| Compound | Symmetry | Case | Functional | Remark | Result |
|---|---|---|---|---|---|
| gaseous MoO(OOH)Cl3 | - | - | ωB97X-D3(BJ) | - | net dipole moment 3.00 D |
| rhombohedral YOF | R-3m | W on Y's site | r2SCAN with HSE06 band edges | spin-orbit coupling matters here, and is left out; less sure for a partly filled d or f shell; a charge may not be stable; an unsure finite-size correction; the carriers may be the host's own; the host's gap may be too narrow | transition level ε(3-/4-) measured from the VBM 6.55 eV; transition level ε(3-/4-) measured down from the CBM 0.09 eV |
| amorphous In-Ga-Zn-O (In:Ga:Zn = 2:1:2) | - | O atom (bonded to 2 In and 2 Zn; 2.79 Å from the defect) at an O vacancy (charge +2; the missing O was bonded to 2 In and 2 Zn; nearest metals Zn at 1.8 Å, In at 2.3 Å, Zn at 2.9 Å, In at 2.9 Å and Zn at 3.2 Å) | r²SCAN | such values missed their lab check; a learned potential made the glass | electric quadrupole coupling constant C_Q of the O-17 nucleus -2.15 MHz; quadrupolar asymmetry 0.47 |
| gas-phase reaction Zn(iPr-amd)(C2H5) → Zn(C2H5) + iPr-amd | - | iPr-amd: N,N'-diisopropylacetamidinate | ωB97M-V//PBE0-D3(BJ) | not checked against measurements | Δ$_{r}$H(298 K) 359.9 kJ/mol |
| single gas-phase pair of neutral F and Bi atoms | - | lowest state found, classical two-body scattering using the repulsive portion of V(R), COM collision energy | scalar-relativistic ωB97M-V | not checked against measurements | MTCS at 100 eV 3.56 Å²; MTCS at 300 eV 2.18 Å²; MTCS at 1000 eV 1.11 Å²; MTCS at 3000 eV 0.542 Å² |
| monoclinic HfO$_{2}$ | - | interstitial Co atom (Co$_{\mathrm{i}}$), spin magnetic moments of 2 and 1 μB in charge states +3 and +2, respectively | HISS | the host also self-traps holes; such barriers missed their lab check, and real ones can be far lower | classical barrier for hole capture at charge state +2 (configuration-coordinate diagram) 0.04 eV; Marcus barrier for hole capture in charge state +2 0.04 eV |
| gaseous MoCl3(NH2) | - | name: amidotrichloromolybdenum | ωB97M-V without VV10//ωB97X-D3(BJ) | not checked against measurements | mean static electronic polarisability 14.3 Å³ |
| an isolated pair of neutral Rh and Te atoms | - | lowest electronic state found | scalar-relativistic r2SCAN | - | energy of the next electron configuration found above the lowest at 1.8 Å separation 0.12 eV; energy of the next electron configuration found above the lowest at 2 Å separation 0.06 eV; energy of the next electron configuration found above the lowest at 2.2 Å separation 0.03 eV |
| bulk Si (Fd-3m) containing Bi_Si defects at a site fraction of 1.56% (7.7×10²⁰ cm⁻³) | - | periodic dopants in charge state q = 0, undoped lattice parameters from r2SCAN, w/o SOC | LAK on r2SCAN geometries | the same calculation in HSE06 missed its lab check | computed change in the gap between the host-like VBM and CBM on doping -0.075 eV |
| Al(CH$_{3}$)Br$_{2}$* → AlBr$_{2}$* + CH$_{3}$* reaction on aluminum-terminated γ-TiAl(110) | - | - | harmonic transition-state theory on optB88-vdW//rev-vdW-DF2 | the same calculation in rev-vdW-DF2 missed its lab check on barriers | log10 k$_{f}$(200 °C) in s⁻¹ 8.7; log10 k$_{f}$(300 °C) in s⁻¹ 9.3; log10 k$_{f}$(400 °C) in s⁻¹ 9.8; log10 of the reverse rate coefficient in s⁻¹ per surface site at 300 °C, for unit coverages of the reacting species 10.9; log10 of the reactive sticking probability at 300 °C 0.0 |
| As2Se3 | C2/m | Ge on As's site, on the 4i site with 6 Se neighbours at a mean 2.68 Å | r2SCAN+rVV10 | - | nearest-neighbour Ge–Se distance, charge state +1 2.37 Å; off-center displacement of Ge (charge state +1) 0.81 Å; nearest-neighbour Ge–Se distance, charge state -1 2.62 Å; off-center displacement of Ge (charge state -1) 0.06 Å |
| Ru | #194 | randomly placed interstitial O atoms, concentration of 12.0 per 100 host sites | PBEsol | - | smallest nearest-neighbour separation between oxygen atoms 2.37 Å; closest O···Ru contact 1.88 Å; smallest nearest-neighbour separation between ruthenium atoms 2.32 Å |
| Ca$_{2}$In | #62 | relaxed using the r2SCAN functional, b the shortest axis and c the longest | PBEsol | - | ballistic conductance per unit area across the (001) plane 0.149 ×10¹⁵ S/m²; ballistic conductance per unit area across the (100) plane 0.217 ×10¹⁵ S/m²; ballistic conductance per unit area across the (010) plane 0.249 ×10¹⁵ S/m²; ballistic conductance per unit area across the (110) plane 0.231 ×10¹⁵ S/m²; ballistic conductance per unit area across the (101) plane 0.191 ×10¹⁵ S/m²; ballistic conductance per unit area across the (011) plane 0.227 ×10¹⁵ S/m² |
| gaseous GaMe2(acac) | - | name: (acetylacetonato)dimethylgallium | ωB97X-D3(BJ) | - | Hirshfeld charge on Ga 0.49 e; Hirshfeld charge on each CH3 ligand -0.17 e; Hirshfeld partial charge on the acetylacetonate (acac) group -0.14 e |
| near-interface Si dangling bond with three O neighbours in SiO$_{2}$/Si(001) (model 2) | - | 2.6 Å into the amorphous SiO2 from interface 1, total charge 0, reaction: Si• + H2 → Si-H + H | LC-ωPBE | one path at one site in one model; the reactants have a lower arrangement; the same calculation in HSE06 missed its lab check | initial-state energy relative to the isolated neutral dangling bond and gas-phase H$_{2}$ 0.27 eV |
| Rh(CH$_{2}$CHCHCH$_{2}$) on the (211) surface of rhodium | - | - | optB88-vdW//rev-vdW-DF2 | the same calculation in rev-vdW-DF2 missed its lab check | energy of formation from Rh(s), CH$_{4}$(g) and H$_{2}$(g) 2.36 eV |
| the gas-phase reaction [ZnHCl]2 → 2 ZnHCl | - | - | a collision-limit estimate on ωB97M-V//PBE0-D3(BJ) | not checked against measurements | log10 of an upper bound on the high-pressure rate constant in s⁻¹ at 200 °C 8.2; log10 of an upper bound on the high-pressure rate constant in s⁻¹ at 300 °C 9.6; log10 of an upper bound on the high-pressure rate constant in s⁻¹ at 400 °C 10.6 |
| the gas-phase dissociation CClI⁺ → CCl⁺ + I | - | - | ωB97M-V//ωB97X-D3(BJ) | not checked against measurements | D(0 K) 2.03 eV |
| water attack on cluster-modeled SiO$_{2}$ (Si(OH)$_{3}$-OSi(OH)$_{3}$) with Si-O bond rupture in aqueous solution | - | no further explicit waters, etchant at 1 mol/L, associative path | DLPNO-CCSD(T)/CBS//B3LYP-D4 plus ωB97M-V/SMD solvation | this method missed its lab check | overall free-energy barrier ΔG‡ (25 °C, largest climb from the reactants or any earlier minimum) 143.8 kJ/mol; log10 of the Eyring rate constant per bond (s⁻¹) in pure water at 25 °C -12.4 |
| Sn(NMe2)4 adsorbed on Si0.5Ge0.5(100)-(2×1), with one H on each dimer atom | - | coverage 0.82 per nm², reacted: split into SnC6H18N3 (on Ge) and C2H6N (on Si), 1 Sn-N bond opened | rev-vdW-DF2//r2SCAN+rVV10 | not checked against measurements; one random arrangement of the alloy; other products may be lower | reactive chemisorption energy, gas-phase reference (negative = exothermic) -1.38 eV |
| the gas-phase dissociative ionization e⁻ + ZrMe(OMe) → Zr(OMe) + CH3⁺ + 2 e⁻ | - | - | ωB97M-V//ωB97X-D3(BJ) | not checked against measurements; a ground state's spin is unsure | thermodynamic threshold energy at 0 K 12.48 eV |
| SiH2I2 adsorbed on Si-terminated PtSi(011) (axes b < a < c) precovered with 3.8 CH2CHCH2 per nm² | - | slab cell with a surface area of 1.58 nm² | optB88-vdW//rev-vdW-DF2 | the same calculation in rev-vdW-DF2 missed its lab check on clean surfaces; it binds differently on the clean surface | coverage-induced change in adsorption energy from the clean surface (positive if weaker) -0.03 eV |
| the gas-phase reaction FeF → Fe + F | - | - | ωB97M-V//PBE0-D3(BJ) | a ground state's spin is unsure | bond strength as the dissociation enthalpy at T = 298 K 437.8 kJ/mol; Gibbs free energy of reaction at 298 K and 1 bar 409 kJ/mol; Gibbs free energy of reaction at 500 K and 1 bar 388 kJ/mol; Gibbs free energy of reaction at 700 K and 1 bar 368 kJ/mol |
| a-In$_{2}$O$_{3}$ with interstitial Cl | - | charge -1, as a chloride ion, with Cl bonded to In at 2.67 Å, In at 2.84 Å, In at 2.87 Å, In at 2.88 Å | r²SCAN | a learned potential made the glass | highest harmonic wavenumber of the defect with the host atoms frozen 265 1/cm; Bader effective charge of that Cl -0.71 e |
| amorphous SiO2 with 4.1 OH per nm² | - | reaction PhSH → SPh* + H* (by S-H scission, opening one of the surface's Si-O bonds; PhSH = benzenethiol), 1.45 nm² cell | rev-vdW-DF2//r2SCAN+rVV10 | r2SCAN+rVV10 missed its lab check on barriers; one patch of a glass that a learned potential made; the slab has a lower form | energy barrier with respect to the adsorbed state 1.49 eV; ΔE‡ relative to the separated reactants 0.60 eV |
| an isolated pair of neutral Mn and Ga atoms | - | lowest electronic state found, spin-unrestricted | scalar-relativistic CCSD(T) | unlike r2SCAN's | N$_{α}$ − N$_{β}$ at R = 1.1 Å 0.00 |
| a-Al$_{2}$O$_{3}$ (7.2 OH/nm²) | - | MoCl5 adsorbed on a full inhibitor layer of pivalic acid (bound by tBuCOOH + OH* → C5H9O2* + H2O; 3.6 per nm²), in-plane cell area 1.11 nm² | transition-state theory on HSE06-D3(BJ)//r2SCAN+rVV10 | not checked against measurements; one patch of a glass that a learned potential made; the slab has a lower form; with estimated vibrations | decadic logarithm of the molecular desorption rate constant in s⁻¹ at 250 °C 12.9 |
| gas-phase reaction MoCl5(C2H4) → MoCl5 + C2H4 | - | - | ωB97M-V//PBE0-D3(BJ) | this method missed its lab check | bond strength as the dissociation enthalpy at T = 298 K 22.1 kJ/mol; Gibbs free energy of reaction at 298 K and 1 bar -24 kJ/mol; Gibbs free energy of reaction at 500 K and 1 bar -54 kJ/mol; Gibbs free energy of reaction at 700 K and 1 bar -83 kJ/mol |
| 4H-CSi | #186 | C-site O next to a Si vacancy (O$_{\mathrm{C}}$–V$_{\mathrm{Si}}$), 4H polytype, charge 0, spin 1, on the hexagonal site of C and the quasi-cubic site of Si, about Cs symmetry, nucleus: C with 4 Si at 1.88 to 1.90 Å, 2.95 Å from the atom with the most spin, mean of 2 alike | HSE06 | - | smallest-magnitude principal value of the ¹³C hyperfine tensor 5.38 MHz; middle principal component of the carbon-13 HFC tensor (ordered by magnitude) 5.42 MHz; ¹³C hyperfine tensor eigenvalue with the largest absolute value 10.8 MHz; core-polarization correction to the ¹³C Fermi-contact hyperfine coupling -1.72 MHz |
| H interstitial at the SiO$_{2}$/Si$_{0.75}$Ge$_{0.25}$(001) interface (Si$_{0.75}$Ge$_{0.25}$ strained to Si) | - | on the a-SiO$_{2}$ side, 2.0 Å from interface 2, bonds: 1 O at charge +1, 1 H at charge -1 | HISS | one site in one model; a metastable level in HSE06; the defect moves or rebonds away from this site; its depth differs with its charge; the same calculation in HSE06 missed its lab check | E$_{t}$ − E$_{v}$ (0/-1), Si$_{0.75}$Ge$_{0.25}$ 0.90 eV |
| melt-quenched amorphous InGaZnO$_{4}$ (quench rate 270 K/ps) | - | Ga atom (bonded to 4 O; 3.93 Å from the defect) at interstitial H (charge -1; as a hydroxyl; nearest metals Ga at 2.5 Å, Ga at 2.6 Å, Zn at 2.6 Å, Ga at 2.8 Å and Zn at 2.9 Å) | r²SCAN | such values missed their lab check; a learned potential made the glass; it may ionize in a larger cell; metals trap two of the electrons, and in HSE06 such forms are almost never as stable as charge +1 | ⁷¹Ga QCC (C_Q) 23.1 MHz; quadrupolar asymmetry 0.51 |
| CO adsorbed on Si(111), with one H on each top Si atom | - | coverage 0.87 per nm², intact | r2SCAN+rVV10 | - | total Bader charge summed over the adsorbate atoms, net of nuclear charge -0.01 e; adsorption-induced vacuum level shift 0.00 eV |